Calculated properties

TiN [Fm3̄m], (100) cleavage through a layer of substitutional P on N sites, areal density of P 2.79 per nm² (1 every 4 planar primitive cells), neutral cell, cleaved between layers 2.12 Å apart with Ti and N outermost on each face, P on the surface after separation and relaxation
functional: r²SCAN
Bader charge of P: -1.44 e
shortest P-Ti distance: 2.467 Å
height of P above the outermost host atom: 0.96 Å

reaction Hf(N(CH3)2)(NH3)(Cp)* → Hf(HN(CH3)2)(NH2)(Cp)* on Hf/N-terminated HfN(100)
functional: harmonic transition-state theory on RPBE//rev-vdW-DF2
remark: only an estimate, as no saddle converged
log10 of the forward rate constant in s⁻¹ (200 °C): 3.5
log10 of the forward rate constant in s⁻¹ (300 °C): 5.3
log10 of the forward rate constant in s⁻¹ (400 °C): 6.5
log10 of the backward rate constant in s⁻¹ (300 °C): 2.2

monolayer H-WTe2 on a polar monolayer of CuInP2S6, √3×√3 on 1×1 cells, rotated by 30°, the polar layer strained to fit, as the polar layer's dipole switches from away from H-WTe2 to toward it
functional: HSE06-D3(BJ) on r²SCAN+rVV10 geometries
remark: not checked against measurements
change in the electrostatic potential step (vacuum above minus below): 1.091 V

alpha-Al2O3 [R-3c], C on Al's site next to La on Al's site, charge -2, spin 1/2, about C1 symmetry, nucleus: Al with 6 O at 1.78 to 2.05 Å, 2.8 Å from the atom with the most spin
functional: HSE
remark: the isotropic part lacks core polarization
isotropic ²⁷Al hyperfine coupling a: 35.6 MHz
axial ²⁷Al hyperfine coupling b (A∥ = a + 2b): 2.89 MHz

reaction CH2C* → CH2* + C* on Al-terminated D023-ZrAl3(110)
functional: RPBE//rev-vdW-DF2
activation barrier from the adsorbed reactant: 1.63 eV

NiSi [Pnma], freestanding 1.17-nm-thick (010)-oriented thin film, 7-atomic-layer slab, ordered Cl adsorption on the top side at a coverage of 3.5 × 10¹⁴ atoms/cm²
functional: PBEsol on rescaled r²SCAN geometries
remark: not checked against measurements
adsorption energy per Cl atom (against ½ Cl2, negative if bound, without zero-point energy): -2.11 eV

ferroelectric orthorhombic ZrO₂, cobalt at an interstitial site
functional: r²SCAN with HSE06 band edges
remark: a lower state may be missing; less sure for a partly filled d or f shell; the host's gap may be too narrow
transition level above valence band (-1/-3): 4.89 eV
transition level below conduction band (-1/-3): 0.61 eV

interstitial Ge in phosphosilicate glass, one P to every eight Si, mean of per-cell minimum-energy sites
functional: PBEsol on r²SCAN geometries
remark: not checked against measurements; the glass is a bond-switching model
transition level above valence band (+2/0): 2.05 eV

wurtzite BeO [P63mc], interstitial Ga, in the lowest form on its migration path
functional: GGA-PBEsol
remark: a rival form or path lies close; not checked against measurements
lowest principal value of the elastic dipole (positive if it expands the crystal) (charge +1, Fermi level at the valence band top): 16.9 eV
middle principal value of the elastic dipole (positive if it expands the crystal) (charge +1, Fermi level at the valence band top): 24.3 eV
highest principal value of the elastic dipole (positive if it expands the crystal) (charge +1, Fermi level at the valence band top): 42.0 eV

hydroxylated hexagonal La₂O₃(0001) (10.0 OH/nm²), O atom (in C3H8AlO2; bonded to H and Al; accepting an H bond from O) of the adsorbed product of the step O-AlMe(OiPr)* + H2O → O-Al(OH)(OiPr)* + CH4 (earlier: AlMe2(OiPr) monomer binds at O-H and loses Me as CH4), at a coverage of 0.83/nm²
functional: HSE06 ΔSCF on r²SCAN+rVV10 geometries
remark: its lab check passed, but had no case like this; one of several forms of this termination; the surface is metastable, as it has a lower form; the substrate's O line converged slowly; the product may have lower forms; a little less sure, as it converged slowly
core-level O 1s binding-energy shift (relative to the substrate's own line): 3.74 eV

α-cristobalite SiO2(101) with 2.4 OSiMe3 and 2.4 OH per nm², C atom (in CH2O; bonded to 2 H and O, and to C of the surface) of reacted HCHO (turned into C2H5O (with CH3 from the slab, on Si)), coverage 0.61 per nm²
functional: HSE06 ΔSCF on r²SCAN+rVV10 geometries
remark: not checked against measurements; one of several forms of this termination; other products may be lower
core-level C 1s binding-energy shift (relative to C bonded to 2 H and O in gaseous HCHO): -3.18 eV

gaseous C2F5, name: pentafluoroethyl radical
functional: binary-encounter-Bethe (BEB) theory on G0W0 levels//ωB97X-D3(BJ)
remark: not checked against measurements
total electron-impact ionization cross section at 12 eV: 0.0374 Å²
total electron-impact ionization cross section at 15 eV: 0.139 Å²
total electron-impact ionization cross section at 20 eV: 0.894 Å²
total electron-impact ionization cross section at 30 eV: 3.41 Å²
total electron-impact ionization cross section at 50 eV: 6.49 Å²
total electron-impact ionization cross section at 70 eV: 7.90 Å²

MoSi₂ deposited by thermal ALD (MoO₂Br₂ pulse, then SiH₄ pulse, then H₂ pulse) on Mo/Si-terminated tetragonal MoSi₂(110), doses: 10 Pa for 2 s then 100 Pa for 10 s then 100 Pa for 10 s, with 5 s purges
functional: a mean-field microkinetic model on RPBE//rev-vdW-DF2 (worse than guessing on published processes)
remark: this model missed its lab check; some by-products' volatility is assumed; self-limited growth, with solid SiO2 favoured
net Mo growth per cycle (300 °C): 1.9 atoms/nm²
net Si growth per cycle (300 °C): 3.8 atoms/nm²
net Mo growth per cycle (400 °C): 4.1 atoms/nm²
net Si growth per cycle (400 °C): 8.1 atoms/nm²

cadmium-doped 4H-SiC (P6_3mc) containing 1.3×10²¹ cm⁻³ of substitutional Cd_C (2.78% of that sublattice), periodically repeated neutral dopants, h site coordinated by 4 Si, r2SCAN lattice constants of the pristine host, site symmetry 3m, no SOC
functional: TASK on r²SCAN geometries
remark: not checked against measurements; another form is close in energy, and other methods may prefer it
calculated mean energy of the third-lowest impurity band in the gap (above the valence band edge): 2.59 eV
calculated bottom of the third-lowest impurity band in the gap (above the valence band edge): 2.20 eV
calculated top of the third-lowest impurity band in the gap (above the valence band edge): 2.86 eV
filling of the third-lowest impurity band in the gap: 21 %
share on Cd of the third-lowest impurity band in the gap: 28 %
share on Cd's neighbors of the third-lowest impurity band in the gap: 28 %

reaction of Ta(CH₃)₃Cl₂ with N₂H₄ to form Ta(NH₂NH)(CH₃)₂Cl₂ and CH₄ in the gas phase
functional: transition-state theory with Eckart tunneling on PW6B95-D3(BJ)//ωB97X-D3(BJ)
remark: the same calculation in ωB97M-V missed its lab check on rates
log10 of the rate constant in cm³ molecule⁻¹ s⁻¹ (100 °C, high-pressure limit): -18.5
log10 of the rate constant in cm³ molecule⁻¹ s⁻¹ (200 °C, high-pressure limit): -18.0
log10 of the rate constant in cm³ molecule⁻¹ s⁻¹ (300 °C, high-pressure limit): -17.5
log10 of the rate constant in cm³ molecule⁻¹ s⁻¹ (400 °C, high-pressure limit): -17.2

Mn diffusion along the [11̄00] symmetric tilt boundary with a (112̄1) boundary plane in hcp Ru
functional: RPBE
remark: the same calculation in r2SCAN missed its lab check
segregation energy from its most stable site in bulk Ru (negative if bound): -0.28 eV

Si(110), with one H on each top Si atom, etch step (*Si)(*SiH)2Si• + CF3I(g) → (*Si)(*SiH)2SiI + CF3(g) (the dangling bond taking I from CF3I), 1.25 nm² cell
functional: transition-state theory on RPBE//r²SCAN+rVV10
remark: r2SCAN+rVV10 missed its lab check on barriers; a barrierless path may exist; semilocal DFT tends to lower or remove radicals' barriers; the saddle may be that of another motion
log10 of the rate of crossing the barrier in s⁻¹ (from the gas at 1 Torr, per free site, 25 °C): -1.8
log10 of the rate of crossing the barrier in s⁻¹ (from the gas at 1 Torr, per free site, 250 °C): -0.5
log10 of the rate of crossing the barrier in s⁻¹ (from the gas at 1 Torr, per free site, 600 °C): 0.3

zinc blende SiC, defect pair of the silicon vacancy and nitrogen on the carbon site, 3C polytype, charge -1, spin 1, about C3v symmetry, nucleus: C with 4 Si at 1.87 to 1.91 Å, 2.97 Å from the atom with the most spin, mean of 3 alike
functional: HSE
principal ¹³C hyperfine value (smallest in size): 4.04 MHz
principal ¹³C hyperfine value (middle in size): 4.10 MHz
principal ¹³C hyperfine value (largest in size): 8.19 MHz
core-polarization part of the isotropic ¹³C hyperfine coupling: -1.28 MHz

a-InGaZnO₄ cooled at a rate of 270 × 10¹² K/s, O atom (bonded to 4 In; to 3 In without the defect; 3.96 Å from the defect) at interstitial H (charge +1; as a hydroxyl; nearest metals Ga at 2.4 Å, Zn at 2.5 Å, Ga at 3.2 Å, Ga at 3.3 Å and In at 3.4 Å)
functional: LAK on r²SCAN geometries
remark: such values missed their lab check; a learned potential made the glass
quadrupole coupling C_Q of ¹⁷O: 3.33 MHz

InF₃(011̄2) surface, ligand transfer F* + HCl → Cl* + HF, which hands Cl to a top In atom (originally bonded to 6 F), A = 1.17 nm² per surface cell
functional: RPBE//r²SCAN+rVV10
remark: r2SCAN+rVV10 missed its lab check on barriers; a more strongly bound state lies off this path
overall barrier (largest rise from any state to a later one, desorption included): 0.38 eV

Si(OH)₂F-CH₃ + H₂O₂ reaction in water (Si–C bond oxidation, low-k OSG cluster model), 3 additional explicit water molecules, 1 M etchant, stepwise oxidation
functional: ωB97M-V/C-PCM//B3LYP-D4
remark: this method missed its lab check; probably too high, as this functional overestimates saddles with a long O-O bond
Gibbs energy of the second transition state relative to the separated reactants (C-O forms, Si-C breaks and O-O breaks, 25 °C): 157.3 kJ/mol

amorphous In-Ga-Zn-O (In:Ga:Zn = 3:1:1), O atom (bonded to 2 In and 2 Ga; 2.78 Å from the defect) at an O vacancy holding one H (charge +1; as H on metal; the missing O was bonded to 1 In and 2 Ga; nearest metals Ga at 1.9 Å, Ga at 2.2 Å, In at 2.8 Å, In at 3.4 Å and In at 3.5 Å)
functional: r²SCAN
remark: not checked against measurements; a learned potential made the glass; without the cell's charged background, about 0.2 eV higher per unit of positive charge; with the core hole its sign may differ
initial-state O 1s binding-energy shift (relative to its element's mean in the defect-free film): 0.55 eV
initial-state O 1s binding-energy shift (relative to the same atom without the defect): 0.21 eV

amorphous Ga-Zn-O with Ga:Zn = 1:2, Zn atom (with a share of the trapped electrons; neighbours O at 1.94, 1.99 and 2.11 Å; nearest metal Ga at 2.40 Å; 1.74 Å from the defect) at an O vacancy with one H 3.8 Å away (charge -1; as H on metal; the missing O was bonded to 2 Ga and 1 Zn; the metals nearest to the vacant site are Zn at 1.7 Å, Ga at 1.8 Å, Zn at 2.1 Å, Zn at 2.4 Å and Zn at 2.8 Å)
functional: HSE06 ΔSCF on r²SCAN geometries
remark: not checked against measurements; a learned potential made the glass; metals trap two of the electrons, and in HSE06 such forms are almost never as stable as charge +1; without the cell's charged background, about 0.2 eV higher per unit of positive charge
core-level Zn 2p binding-energy shift (relative to its element's mean in the defect-free film): -0.30 eV

HfZrO4 [Pc], Rh on Hf's site, polar orthorhombic phase, Hf and Zr in alternate (001) planes, charge 0, spin 1/2, about C1 symmetry, nucleus: Rh with 6 O at 1.94 to 2.09 Å, part of the defect and with the most spin
functional: HSE
remark: transition-metal guests' couplings missed their lab check; the orbital term is left out, and may be large
isotropic ¹⁰³Rh hyperfine coupling a: 42.4 MHz
axial ¹⁰³Rh hyperfine coupling b (A∥ = a + 2b): 23.6 MHz